Compound; Case; Theory; Remark; Result
amorphous oxide with a metal composition of In:Ga:Zn = 2:1:3; "O atom (bonded to 1 In and 3 Zn; 3.36 Å from the defect) at interstitial H (charge +1; as a hydroxyl; nearest metals In at 2.3 Å, Zn at 2.5 Å, In at 2.6 Å, Zn at 3.0 Å and In at 3.1 Å)"; r²SCAN; "such values missed their lab check; a learned potential made the glass"; "¹⁷O NMR quadrupolar coupling parameter C_Q 1.82 MHz; quadrupole asymmetry parameter η 0.84"
amorphous In-Ga-Zn oxide (In:Ga:Zn = 4:2:3); "O atom (bonded to 3 In and 1 Zn; 3.70 Å from the defect) at an O vacancy holding one H (charge -1; as H on metal; the missing O was bonded to 1 In, 1 Ga and 1 Zn; nearest metals Zn at 1.8 Å, In at 1.8 Å, In at 2.8 Å, In at 2.9 Å and Ga at 3.1 Å)"; HSE06 on r2SCAN geometries; "such values missed their lab check; a learned potential made the glass; metals trap two of the electrons, and in HSE06 such forms are almost never as stable as charge +1"; ¹⁷O NMR quadrupolar coupling parameter C_Q 2.24 MHz
amorphous oxide with a metal composition of In:Ga:Zn = 1:3:2; "O atom (bonded to 2 Ga and 1 Zn; 3.05 Å from the defect) at interstitial H (charge -1; as H on metal; nearest metals In at 1.8 Å, Ga at 2.7 Å, Ga at 2.7 Å, Zn at 2.8 Å and Zn at 2.9 Å)"; HSE06 on r2SCAN geometries; "such values missed their lab check; a learned potential made the glass; usually not the lowest form at this charge"; ¹⁷O NMR quadrupolar coupling parameter C_Q 4.48 MHz
amorphous oxide of In and Zn in the atomic ratio 5:1; "O atom (bonded to 2 In and 1 Zn; 3.02 Å from the defect) at an O vacancy holding two H (charge +2; as one H on metal and a hydroxyl; the missing O was bonded to 4 In and 1 Zn; nearest metals Zn at 2.0 Å, In at 2.3 Å, In at 2.6 Å, In at 2.7 Å and In at 2.8 Å)"; HSE06 on r2SCAN geometries; "such values missed their lab check; a learned potential made the glass"; ¹⁷O NMR quadrupolar coupling parameter C_Q 5.18 MHz
glassy InGaZnO₄; O atom (bonded to 1 In and 2 Ga at 1.84 to 2.17 Å), quenched structure 8, no defects; LAK on r2SCAN geometries; "such values missed their lab check; a learned potential made the glass"; ¹⁷O NMR quadrupolar coupling parameter C_Q 4.59 MHz
amorphous In-Ga-Zn oxide (In:Ga:Zn = 1:2:1); O atom (bonded to 2 In and 1 Ga at 1.94 to 2.14 Å), defect-free, quenched sample 3; HSE06 on r2SCAN geometries; "such values missed their lab check; a learned potential made the glass"; ¹⁷O NMR quadrupolar coupling parameter C_Q 3.11 MHz
amorphous oxide with a metal composition of In:Ga:Zn = 3:1:2; O atom (bonded to 2 In and 1 Zn at 1.90 to 2.06 Å), quenched structure 1, no defects; r2SCAN with semicore states; "such values missed their lab check; a learned potential made the glass"; ¹⁷O NMR quadrupolar coupling parameter C_Q 5.35 MHz
amorphous oxide with a metal composition of In:Ga:Zn = 3:1:1; "O atom (bonded to 3 In and 1 Ga; 2.99 Å from the defect) at interstitial H (charge -1; as a hydroxyl; nearest metals In at 2.5 Å, In at 2.6 Å, In at 2.7 Å, Zn at 2.8 Å and In at 2.8 Å)"; HSE06 on r2SCAN geometries; "such values missed their lab check; a learned potential made the glass; metals trap two of the electrons, and in HSE06 such forms are almost never as stable as charge +1; includes a lasting rearrangement of the glass"; ¹⁷O NMR quadrupolar coupling parameter C_Q -2.21 MHz
amorphous oxide with a metal composition of In:Ga:Zn = 1:1:2; "O atom (bonded to 1 Ga and 3 Zn; 2.99 Å from the defect) at an O vacancy holding one H (charge +1; as H on metal; the missing O was bonded to 1 In, 1 Ga and 2 Zn; nearest metals Zn at 2.0 Å, Zn at 2.0 Å, In at 2.2 Å, Ga at 2.5 Å and Zn at 3.4 Å)"; LAK on r2SCAN geometries; "such values missed their lab check; a learned potential made the glass"; ¹⁷O NMR quadrupolar coupling parameter C_Q 3.15 MHz
amorphous oxide of In and Zn in the atomic ratio 2:1; "O atom (bonded to 3 In and 1 Zn; 3.40 Å from the defect) at an O vacancy (charge +2; the missing O was bonded to 4 In; nearest metals In at 2.0 Å, In at 2.1 Å, In at 2.3 Å, In at 2.6 Å and In at 3.4 Å)"; HSE06 on r2SCAN geometries; "such values missed their lab check; a learned potential made the glass"; ¹⁷O NMR quadrupolar coupling parameter C_Q 3.41 MHz
amorphous In-Ga-Zn oxide (In:Ga:Zn = 2:1:1); "O atom (bonded to 1 In and 3 Zn; 1.99 Å from the defect) at interstitial H (charge -1; as a hydroxyl; nearest metals In at 2.6 Å, Zn at 2.6 Å, In at 2.6 Å, In at 2.6 Å and Zn at 2.7 Å)"; HSE06 on r2SCAN geometries; "such values missed their lab check; a learned potential made the glass; it may ionize in a larger cell; metals trap two of the electrons, and in HSE06 such forms are almost never as stable as charge +1"; ¹⁷O NMR quadrupolar coupling parameter C_Q -2.34 MHz
amorphous oxide with a metal composition of In:Ga:Zn = 2:3:1; "O atom (bonded to 2 In and 2 Ga; 3.25 Å from the defect) at an O vacancy (charge +2; the missing O was bonded to 1 In, 1 Ga and 1 Zn; nearest metals In at 2.8 Å, Zn at 2.9 Å, Ga at 3.1 Å, In at 3.3 Å and Ga at 3.5 Å)"; r²SCAN; "such values missed their lab check; a learned potential made the glass; includes a lasting rearrangement of the glass"; "¹⁷O NMR quadrupolar coupling parameter C_Q -3.99 MHz; quadrupole asymmetry parameter η 0.46"
amorphous Ga-Zn oxide (Ga:Zn = 2:1); "O atom (bonded to 2 Ga and 1 Zn; 3.83 Å from the defect) at interstitial H (charge -1; as a hydroxyl; nearest metals Ga at 2.5 Å, Ga at 2.5 Å, Zn at 2.9 Å, Ga at 3.0 Å and Ga at 3.2 Å)"; LAK on r2SCAN geometries; "such values missed their lab check; a learned potential made the glass; metals trap two of the electrons, and in HSE06 such forms are almost never as stable as charge +1; includes a lasting rearrangement of the glass"; ¹⁷O NMR quadrupolar coupling parameter C_Q 4.58 MHz
amorphous oxide with a metal composition of In:Ga:Zn = 3:2:1; "O atom (bonded to 2 In and 1 Ga; 2.89 Å from the defect) at an O vacancy holding one H (charge +1; as H on metal; the missing O was bonded to 2 In, 1 Ga and 1 Zn; nearest metals Ga at 1.9 Å, Zn at 2.5 Å, In at 2.7 Å, In at 3.1 Å and In at 3.6 Å)"; r²SCAN; "such values missed their lab check; a learned potential made the glass"; "¹⁷O NMR quadrupolar coupling parameter C_Q 5.08 MHz; quadrupole asymmetry parameter η 0.60"
amorphous Ga2O3; "O atom (bonded to 3 Ga; 3.62 Å from the defect) at interstitial H (charge -1; as a hydroxyl; nearest metals Ga at 2.4 Å, Ga at 2.4 Å, Ga at 2.8 Å, Ga at 3.0 Å and Ga at 3.3 Å)"; r²SCAN; "such values missed their lab check; a learned potential made the glass; metals trap two of the electrons, and in HSE06 such forms are almost never as stable as charge +1; includes a lasting rearrangement of the glass"; "¹⁷O NMR quadrupolar coupling parameter C_Q 5.68 MHz; quadrupole asymmetry parameter η 0.39"
amorphous oxide of Ga and Zn in the atomic ratio 1:2; "O atom (bonded to 1 Ga and 2 Zn; 3.03 Å from the defect) at an O vacancy (charge 0; the missing O was bonded to 2 Ga and 2 Zn; nearest metals Ga at 1.6 Å, Ga at 1.7 Å, Zn at 2.6 Å, Zn at 2.8 Å and Zn at 3.3 Å)"; r²SCAN; "such values missed their lab check; a learned potential made the glass; includes a lasting rearrangement of the glass"; "¹⁷O NMR quadrupolar coupling parameter C_Q 4.57 MHz; quadrupole asymmetry parameter η 0.63"